Relaxed structures from a DFT study of interstitial N at the perfect basal screw dislocation in GaN (P63mc)

They can include metastable forms and reference structures, such as a clean host or a free molecule. Learned potentials proposed many of the starting structures, and made any amorphous part.

The defect in the perfect supercell (Ga288N289, charge +2, net moment 1 μB), relaxed in r2SCAN:
577
Lattice="16.5425 -15.5511 0 16.5425 15.5511 0 0 0 12.7345" pbc="T T T"
N 18.346 -13.615 0.008
Ga 14.681 -12.968 0.005
N 14.685 -11.014 0.007
N 20.132 -11.03 0.049
Ga 12.844 -10.373 0.004
Ga 18.276 -10.371 0.042
N 12.855 -8.42 0.003
N 18.366 -8.423 0.006
N 23.908 -8.349 0.036
Ga 9.18 -7.781 0.002
Ga 14.688 -7.78 0.004
Ga 20.191 -7.749 0.029
N 9.181 -5.824 0.002
N 14.697 -5.829 0.003
N 20.209 -5.819 0.005
N 25.731 -5.8 0.001
Ga 7.343 -5.192 0.001
Ga 12.858 -5.191 0.002
Ga 18.364 -5.178 0.003
Ga 23.886 -5.176 0.003
N 7.343 -3.227 0
N 12.861 -3.237 0.001
N 18.373 -3.233 0.002
N 23.883 -3.232 0.001
N 29.393 -3.234 0.002
Ga 3.651 -2.63 0.015
Ga 9.193 -2.616 0.002
Ga 14.7 -2.599 0.002
Ga 20.208 -2.588 0.002
Ga 25.721 -2.586 0.003
N 3.64 -0.673 0.025
N 9.196 -0.655 0.002
N 14.7 -0.646 0.001
N 20.211 -0.64 0.001
N 25.72 -0.639 0.002
N 31.229 -0.646 0.003
Ga 7.365 -0.074 0.039
Ga 1.8 -0.023 0.009
Ga 12.867 -0.011 0.001
Ga 18.374 -0.002 0.001
Ga 23.883 0.003 0.002
Ga 29.391 -0.003 0.003
N 7.347 1.921 0.007
N 12.862 1.944 -0.001
N 18.373 1.949 0.001
N 29.39 1.949 0.003
N 23.883 1.953 0.002
Ga 3.63 2.552 0.019
Ga 14.706 2.583 0
Ga 20.211 2.59 0.001
Ga 25.719 2.591 0.002
N 9.244 4.536 0.017
N 14.707 4.536 0
N 20.212 4.542 0.001
N 25.721 4.544 0.002
Ga 12.882 5.179 0.001
Ga 18.377 5.178 0.001
Ga 23.884 5.181 0.001
N 12.86 7.13 0.002
N 18.371 7.132 0.001
N 23.885 7.136 0.001
Ga 9.228 7.823 0.006
Ga 14.704 7.771 0.002
Ga 20.21 7.769 0.001
N 14.692 9.722 0.002
N 20.206 9.726 0.001
Ga 12.859 10.367 0.003
Ga 18.364 10.351 0.002
N 18.358 12.306 0.003
Ga 14.689 12.952 0.003
Ga 7.543 5.331 0.275
N 15.599 -13.609 1.598
Ga 17.428 -12.979 1.605
N 11.932 -11.01 1.596
N 17.418 -11.023 1.622
Ga 15.58 -10.373 1.607
Ga 21.116 -10.357 1.604
N 10.099 -8.417 1.593
N 15.61 -8.421 1.596
N 21.13 -8.414 1.596
Ga 11.935 -7.782 1.595
Ga 17.439 -7.774 1.603
Ga 22.951 -7.73 1.628
N 6.425 -5.825 1.592
N 11.94 -5.828 1.594
N 17.454 -5.827 1.595
N 22.962 -5.802 1.601
Ga 10.102 -5.195 1.595
Ga 15.612 -5.187 1.595
Ga 21.121 -5.167 1.601
Ga 26.649 -5.17 1.601
N 4.582 -3.245 1.599
N 10.104 -3.238 1.595
N 15.618 -3.237 1.593
N 21.126 -3.226 1.595
N 26.639 -3.226 1.596
Ga 6.418 -2.619 1.601
Ga 11.945 -2.603 1.594
Ga 17.454 -2.593 1.595
Ga 22.965 -2.587 1.594
Ga 28.479 -2.59 1.595
N 0.895 -0.65 1.601
N 6.415 -0.656 1.604
N 11.945 -0.646 1.593
N 17.456 -0.644 1.593
N 22.966 -0.639 1.593
N 28.475 -0.641 1.594
Ga 4.576 -0.022 1.6
Ga 10.114 -0.015 1.599
Ga 15.62 -0.007 1.593
Ga 21.128 0.001 1.593
Ga 26.637 0.001 1.594
Ga 32.14 -0.012 1.597
N 4.584 1.946 1.59
N 10.101 1.945 1.589
N 15.618 1.946 1.592
N 21.128 1.951 1.593
N 26.637 1.951 1.594
Ga 6.417 2.576 1.592
Ga 11.953 2.575 1.593
Ga 17.458 2.587 1.593
Ga 22.965 2.592 1.593
Ga 28.472 2.588 1.595
N 6.424 4.544 1.589
N 11.971 4.531 1.598
N 17.458 4.539 1.592
N 22.967 4.544 1.593
Ga 10.17 5.183 1.63
Ga 15.626 5.177 1.593
Ga 21.13 5.181 1.592
Ga 26.636 5.18 1.594
N 10.108 7.132 1.595
N 15.615 7.129 1.593
N 21.128 7.135 1.592
Ga 11.956 7.779 1.597
Ga 17.455 7.767 1.594
Ga 22.967 7.769 1.593
N 11.937 9.726 1.594
N 17.448 9.72 1.595
Ga 15.612 10.36 1.594
Ga 21.126 10.35 1.596
N 15.606 12.312 1.595
Ga 17.441 12.945 1.597
N 18.367 -13.608 3.187
Ga 14.681 -12.968 3.19
N 14.681 -11.015 3.195
N 20.209 -11.014 3.185
Ga 12.843 -10.372 3.19
Ga 18.36 -10.374 3.195
N 12.855 -8.42 3.187
N 18.37 -8.423 3.187
N 23.886 -8.42 3.188
Ga 9.18 -7.782 3.186
Ga 14.688 -7.78 3.189
Ga 20.199 -7.773 3.196
N 9.182 -5.827 3.186
N 14.697 -5.829 3.187
N 20.209 -5.827 3.188
N 25.721 -5.824 3.185
Ga 7.344 -5.196 3.187
Ga 12.858 -5.191 3.186
Ga 18.368 -5.183 3.188
Ga 23.889 -5.168 3.193
N 7.345 -3.239 3.187
N 12.861 -3.237 3.185
N 18.373 -3.235 3.186
N 23.884 -3.226 3.187
N 29.394 -3.235 3.186
Ga 3.66 -2.606 3.188
Ga 9.184 -2.605 3.185
Ga 14.7 -2.599 3.186
Ga 20.208 -2.587 3.188
Ga 25.722 -2.585 3.188
N 3.66 -0.647 3.187
N 9.181 -0.645 3.183
N 14.701 -0.647 3.185
N 20.211 -0.64 3.186
N 25.72 -0.638 3.186
N 31.228 -0.646 3.189
Ga 1.818 -0.014 3.188
Ga 7.345 -0.014 3.19
Ga 12.867 -0.012 3.186
Ga 18.374 -0.002 3.185
Ga 23.882 0.003 3.186
Ga 29.39 -0.004 3.187
N 7.342 1.949 3.176
N 12.863 1.943 3.184
N 18.374 1.948 3.184
N 29.39 1.948 3.187
N 23.882 1.952 3.185
Ga 3.656 2.58 3.19
Ga 9.187 2.579 3.183
Ga 14.705 2.582 3.184
Ga 20.212 2.589 3.184
Ga 25.718 2.591 3.185
N 9.183 4.54 3.18
N 14.71 4.536 3.186
N 20.213 4.542 3.184
N 25.72 4.543 3.185
Ga 7.347 5.181 3.219
Ga 12.885 5.178 3.192
Ga 18.378 5.178 3.184
Ga 23.883 5.18 3.185
N 12.862 7.129 3.186
N 18.372 7.131 3.185
N 23.885 7.134 3.185
Ga 9.188 7.781 3.188
Ga 14.703 7.771 3.186
Ga 20.21 7.767 3.186
N 14.693 9.722 3.186
N 20.207 9.722 3.186
Ga 12.859 10.366 3.187
Ga 18.369 10.357 3.186
N 18.366 12.313 3.186
Ga 14.688 12.952 3.187
N 15.609 -13.606 4.779
Ga 17.442 -12.971 4.779
N 11.929 -11.011 4.779
N 17.45 -11.017 4.782
Ga 15.604 -10.375 4.78
Ga 21.117 -10.371 4.781
N 10.098 -8.418 4.777
N 15.614 -8.423 4.779
N 21.13 -8.422 4.78
Ga 11.934 -7.781 4.778
Ga 17.445 -7.78 4.78
Ga 22.964 -7.768 4.779
N 6.422 -5.828 4.776
N 11.94 -5.828 4.777
N 17.454 -5.83 4.779
N 22.967 -5.824 4.779
Ga 10.102 -5.193 4.776
Ga 15.614 -5.189 4.778
Ga 21.127 -5.179 4.779
Ga 26.645 -5.181 4.777
N 4.584 -3.237 4.777
N 10.103 -3.236 4.775
N 15.618 -3.238 4.777
N 21.128 -3.233 4.778
N 26.638 -3.234 4.778
Ga 6.422 -2.606 4.776
Ga 11.943 -2.603 4.776
Ga 17.454 -2.595 4.778
Ga 22.964 -2.584 4.778
Ga 28.476 -2.593 4.777
N 0.902 -0.647 4.778
N 6.42 -0.644 4.774
N 11.941 -0.647 4.775
N 17.457 -0.645 4.777
N 22.965 -0.638 4.778
N 28.473 -0.643 4.778
Ga 4.579 -0.015 4.777
Ga 10.107 -0.013 4.774
Ga 15.621 -0.008 4.776
Ga 21.128 0.002 4.777
Ga 26.637 0.001 4.778
Ga 32.147 -0.01 4.778
N 4.583 1.945 4.778
N 10.103 1.946 4.772
N 15.62 1.944 4.774
N 21.128 1.952 4.777
N 26.636 1.951 4.778
Ga 6.419 2.57 4.774
Ga 11.948 2.58 4.774
Ga 17.459 2.586 4.776
Ga 22.965 2.591 4.777
Ga 28.47 2.588 4.778
N 6.413 4.528 4.774
N 11.946 4.536 4.773
N 17.463 4.538 4.775
N 22.967 4.543 4.777
Ga 10.118 5.18 4.772
Ga 15.633 5.177 4.774
Ga 21.13 5.179 4.777
Ga 26.635 5.18 4.778
N 10.102 7.13 4.776
N 15.618 7.13 4.776
N 21.128 7.132 4.777
Ga 11.946 7.774 4.776
Ga 17.457 7.769 4.776
Ga 22.965 7.768 4.777
N 11.935 9.723 4.777
N 17.45 9.722 4.777
Ga 15.614 10.361 4.777
Ga 21.127 10.357 4.777
N 15.609 12.313 4.777
Ga 17.445 12.948 4.777
Ga 7.351 5.179 6.328
N 18.369 -13.608 6.371
Ga 14.681 -12.968 6.367
N 14.683 -11.015 6.365
N 20.213 -11.014 6.381
Ga 12.844 -10.372 6.367
Ga 18.363 -10.374 6.367
N 12.855 -8.42 6.369
N 18.372 -8.424 6.372
N 23.888 -8.422 6.37
Ga 9.18 -7.782 6.368
Ga 14.689 -7.78 6.368
Ga 20.201 -7.775 6.366
N 9.182 -5.828 6.367
N 14.698 -5.829 6.369
N 20.21 -5.828 6.371
N 25.722 -5.825 6.369
Ga 7.344 -5.197 6.366
Ga 12.858 -5.191 6.368
Ga 18.369 -5.184 6.369
Ga 23.889 -5.171 6.365
N 7.345 -3.239 6.364
N 12.862 -3.238 6.367
N 18.374 -3.236 6.369
N 23.884 -3.228 6.369
N 29.394 -3.235 6.368
Ga 3.66 -2.606 6.365
Ga 9.184 -2.606 6.366
Ga 14.7 -2.6 6.368
Ga 20.208 -2.588 6.369
Ga 25.722 -2.586 6.368
N 3.661 -0.647 6.367
N 9.182 -0.647 6.365
N 14.702 -0.647 6.367
N 20.211 -0.641 6.369
N 25.72 -0.639 6.369
N 31.228 -0.646 6.367
Ga 1.819 -0.014 6.367
Ga 7.346 -0.016 6.358
Ga 12.868 -0.013 6.364
Ga 18.374 -0.003 6.369
Ga 23.883 0.002 6.37
Ga 29.39 -0.005 6.368
N 7.344 1.947 6.368
N 12.865 1.942 6.362
N 18.374 1.948 6.368
N 29.391 1.948 6.369
N 23.882 1.952 6.37
Ga 3.658 2.579 6.368
Ga 9.189 2.578 6.362
Ga 14.707 2.582 6.365
Ga 20.211 2.59 6.369
Ga 25.718 2.591 6.37
N 9.188 4.538 6.363
N 14.714 4.535 6.362
N 20.213 4.542 6.369
N 25.72 4.543 6.37
Ga 12.89 5.178 6.353
Ga 18.378 5.177 6.368
Ga 23.883 5.181 6.369
N 12.863 7.129 6.364
N 18.372 7.131 6.368
N 23.885 7.134 6.369
Ga 9.189 7.78 6.364
Ga 14.704 7.771 6.366
Ga 20.21 7.767 6.367
N 14.693 9.722 6.367
N 20.206 9.721 6.367
Ga 12.859 10.366 6.366
Ga 18.369 10.357 6.368
N 18.367 12.313 6.368
Ga 14.688 12.952 6.367
N 17.425 -11.023 7.942
Ga 22.954 -7.741 7.935
Ga 6.418 -2.62 7.949
N 6.415 -0.659 7.943
Ga 10.117 -0.018 7.948
N 11.984 4.529 7.945
Ga 10.185 5.181 7.909
N 15.6 -13.609 7.959
Ga 17.43 -12.979 7.953
N 11.933 -11.01 7.96
Ga 15.584 -10.373 7.953
Ga 21.125 -10.36 7.962
N 10.099 -8.417 7.961
N 15.611 -8.422 7.962
N 21.131 -8.417 7.967
Ga 11.936 -7.782 7.961
Ga 17.441 -7.775 7.956
N 6.425 -5.825 7.96
N 11.941 -5.828 7.96
N 17.454 -5.828 7.962
N 22.964 -5.811 7.959
Ga 10.103 -5.196 7.958
Ga 15.612 -5.188 7.961
Ga 21.123 -5.17 7.958
Ga 26.649 -5.172 7.953
N 4.582 -3.245 7.954
N 10.105 -3.239 7.956
N 15.618 -3.237 7.96
N 21.127 -3.229 7.962
N 26.639 -3.228 7.959
Ga 11.946 -2.604 7.958
Ga 17.454 -2.594 7.96
Ga 22.965 -2.587 7.962
Ga 28.478 -2.591 7.96
N 0.896 -0.65 7.955
N 11.947 -0.648 7.957
N 17.456 -0.644 7.96
N 22.966 -0.64 7.962
N 28.475 -0.641 7.961
Ga 4.578 -0.022 7.955
Ga 15.62 -0.007 7.959
Ga 21.128 0.001 7.961
Ga 26.637 0.001 7.961
Ga 32.141 -0.012 7.958
N 4.587 1.946 7.968
N 10.108 1.941 7.952
N 15.618 1.946 7.959
N 21.128 1.951 7.961
N 26.637 1.951 7.961
Ga 6.421 2.572 7.953
Ga 11.958 2.574 7.953
Ga 17.458 2.586 7.96
Ga 22.965 2.592 7.961
Ga 28.472 2.588 7.96
N 6.435 4.54 7.957
N 17.459 4.539 7.96
N 22.966 4.544 7.961
Ga 15.626 5.176 7.958
Ga 21.13 5.18 7.961
Ga 26.637 5.18 7.961
N 10.11 7.131 7.956
N 15.615 7.129 7.959
N 21.128 7.135 7.96
Ga 11.957 7.779 7.955
Ga 17.455 7.767 7.959
Ga 22.967 7.769 7.96
N 11.938 9.726 7.959
N 17.448 9.72 7.958
Ga 21.126 10.35 7.957
Ga 15.612 10.36 7.959
N 15.606 12.313 7.96
Ga 17.442 12.945 7.957
Ga 7.577 5.306 9.263
N 20.147 -11.028 9.528
Ga 18.282 -10.37 9.525
N 23.908 -8.375 9.53
Ga 20.193 -7.753 9.535
Ga 3.651 -2.629 9.539
Ga 9.194 -2.619 9.549
N 3.641 -0.672 9.53
N 9.2 -0.658 9.547
Ga 7.37 -0.08 9.506
Ga 1.801 -0.022 9.547
N 7.36 1.911 9.529
Ga 3.634 2.552 9.542
Ga 9.208 2.566 9.544
N 9.277 4.528 9.515
Ga 12.883 5.178 9.548
N 12.86 7.13 9.55
Ga 9.229 7.817 9.549
N 18.349 -13.614 9.551
Ga 14.681 -12.968 9.552
N 14.686 -11.014 9.551
Ga 12.844 -10.373 9.552
N 12.855 -8.42 9.553
N 18.367 -8.424 9.555
Ga 9.18 -7.781 9.552
Ga 14.688 -7.78 9.553
N 9.181 -5.824 9.552
N 14.698 -5.829 9.553
N 20.21 -5.821 9.554
N 25.73 -5.806 9.553
Ga 7.343 -5.193 9.552
Ga 12.858 -5.191 9.552
Ga 18.365 -5.18 9.554
Ga 23.886 -5.176 9.554
N 7.343 -3.227 9.551
N 12.861 -3.237 9.551
N 18.373 -3.234 9.553
N 23.883 -3.233 9.555
N 29.394 -3.234 9.552
Ga 14.7 -2.599 9.552
Ga 20.209 -2.588 9.554
Ga 25.721 -2.586 9.551
N 14.7 -0.646 9.552
N 20.211 -0.641 9.553
N 25.72 -0.639 9.552
N 31.229 -0.646 9.552
Ga 12.867 -0.012 9.55
Ga 18.374 -0.002 9.552
Ga 23.883 0.003 9.553
Ga 29.391 -0.003 9.552
N 12.862 1.944 9.55
N 18.373 1.949 9.552
N 29.391 1.949 9.553
N 23.883 1.953 9.553
Ga 14.706 2.583 9.55
Ga 20.211 2.59 9.552
Ga 25.719 2.591 9.553
N 14.708 4.536 9.551
N 20.212 4.542 9.552
N 25.721 4.544 9.553
Ga 18.377 5.178 9.551
Ga 23.884 5.181 9.553
N 18.371 7.132 9.551
N 23.885 7.136 9.553
Ga 14.704 7.77 9.55
Ga 20.209 7.769 9.552
N 14.693 9.722 9.551
N 20.206 9.725 9.553
Ga 12.86 10.367 9.551
Ga 18.364 10.351 9.551
N 18.358 12.306 9.551
Ga 14.689 12.952 9.552
N 15.6 -13.607 11.146
Ga 17.429 -12.977 11.146
N 11.933 -11.01 11.145
N 17.433 -11.016 11.148
Ga 15.584 -10.373 11.146
N 10.099 -8.416 11.144
N 15.61 -8.422 11.146
Ga 11.936 -7.782 11.145
Ga 17.439 -7.774 11.147
Ga 22.973 -7.781 11.149
N 6.423 -5.822 11.144
N 11.941 -5.829 11.144
N 17.454 -5.828 11.146
N 22.964 -5.843 11.145
Ga 10.104 -5.197 11.144
Ga 15.611 -5.187 11.145
Ga 21.127 -5.176 11.146
Ga 26.654 -5.162 11.144
N 4.581 -3.228 11.144
N 10.107 -3.241 11.143
N 15.617 -3.237 11.144
N 21.13 -3.234 11.145
N 26.641 -3.222 11.144
Ga 6.422 -2.609 11.143
Ga 11.946 -2.603 11.143
Ga 17.453 -2.592 11.145
Ga 22.966 -2.585 11.145
Ga 28.48 -2.588 11.144
N 0.898 -0.652 11.145
N 6.416 -0.611 11.14
N 11.944 -0.646 11.143
N 17.456 -0.643 11.144
N 22.965 -0.639 11.145
N 28.476 -0.64 11.145
Ga 4.512 -0.116 11.145
Ga 10.113 -0.018 11.142
Ga 15.62 -0.006 11.143
Ga 21.128 0.002 11.144
Ga 26.637 0 11.145
Ga 32.141 -0.012 11.145
N 4.5 1.851 11.148
N 10.103 1.947 11.142
N 15.618 1.946 11.143
N 21.128 1.952 11.144
N 26.637 1.951 11.145
Ga 6.372 2.081 11.128
Ga 11.956 2.582 11.142
Ga 17.458 2.587 11.143
Ga 22.965 2.592 11.144
Ga 28.472 2.588 11.145
N 5.941 4.175 11.082
N 11.958 4.537 11.143
N 17.459 4.539 11.143
N 22.966 4.544 11.144
N 6.925 4.842 11.133
Ga 10.146 5.195 11.139
Ga 15.626 5.177 11.143
Ga 21.13 5.181 11.144
Ga 26.637 5.181 11.145
N 10.105 7.14 11.145
N 15.614 7.129 11.143
N 21.128 7.135 11.144
Ga 11.959 7.778 11.143
Ga 17.454 7.766 11.143
Ga 22.966 7.771 11.144
N 11.939 9.726 11.144
N 17.447 9.719 11.144
Ga 15.611 10.359 11.144
Ga 21.126 10.357 11.144
N 15.605 12.312 11.144
Ga 17.442 12.942 11.144
Ga 20.711 -10.279 11.164
N 21.117 -8.428 11.151
Ga 9.197 2.571 12.732
